DFT results

Tl3SbS4 in P-1, triclinic was studied in DFT-r2SCAN, where its r2SCAN gap without the coupling equals 1.58 eV.